Q: What does r2SCAN on HSE06 geometries give for In on Hf's site next to a vacancy of O in monoclinic HfO2 in P21/c (charge +2, spin 1/2, on the O site with 3 Hf at a mean 2.08 Å, about C1 symmetry, nucleus: Hf with 7 O at 2.06 to 2.24 Å, 3.38 Å from the atom with the most spin) (remark: the isotropic part lacks core polarization)?
A: The isotropic ¹⁷⁷Hf hyperfine coupling a is -2.91 MHz and the axial ¹⁷⁷Hf hyperfine coupling b (A∥ = a + 2b) is -0.12 MHz.

Task: estimate the ωB97M-V//ωB97X-D3(BJ) result for the gas-phase dissociation ZrCl2(OEt)⁺ → ZrCl(OEt)⁺ + Cl (remark: not checked against measurements).
Answer: dissociation energy at 0 K 4.66 eV

Q: What does RPBE give for the Al adatom on Al₃Nb(101) (D022 structure, Al-terminated) (ideal cut, lowest-energy termination) (remark: the same calculation in r2SCAN missed its lab check on pure metals' adatoms; this ideal face wouldn't be stable in equilibrium)?
A: The migration barrier (along [010]) is 0.49 eV, the activation energy of diffusion, formation plus migration (along [010], stoichiometric crystal at 300 °C) is 0.81 eV, the migration barrier (across [010]) is 0.56 eV and the activation energy of diffusion, formation plus migration (across [010], stoichiometric crystal at 300 °C) is 0.88 eV.

Q: What does RPBE on rescaled rev-vdW-DF2 geometries give for outward hopping of atomic N at the Mo(110) facet (the most weakly bound atom of an adsorbed layer of 10.7 N atoms/nm² (6 per cell), with the others left on the surface, from its most stable site 2.15 to 4.3 Å deep to that up to 2.15 Å deep) (remark: not checked against measurements; a whole plane shifted sideways, so it may depend on the slab's size)?
A: The overall barrier (without zero-point energy) is 0.93 eV.